DFT results

zinc monosulfide [P63mc], hole transport by r²SCAN + SOC → thermopower at 600 K for a doping level of 1e+18 cm⁻³ 676 uV/K, thermopower at 600 K for a doping level of 1e+19 cm⁻³ 478 uV/K